DFT results

1. elemental silicon (Si) in Fd-3m, Si-site Ag impurity at the Frank partial bounding an extrinsic stacking fault, Burgers vector 1/3⟨111⟩, line along ⟨110⟩, fault plane (111), core structure: 5/7 ring, with every atom fourfold, one defect per 15.4 Å of line: r2SCAN meta-GGA distance between Ag and its closest neighboring atom at the core, charge -1 2.46 Å, Löwdin charge on Ag at the dislocation core in charge state -1 0.66 e, lowest-energy site to core center distance (q = -1) 2.3 Å, excess Voronoi volume of its most stable site in the clean dislocation core, for charge state -1 5.0 %
2. an extra Ag atom in amorphous Zn2SiO4, charge -1, mean over cells' lowest sites: r2SCAN meta-GGA (remark: this method missed its lab check; a learned potential made the glass) nearest-neighbor distance of Ag 2.25 Å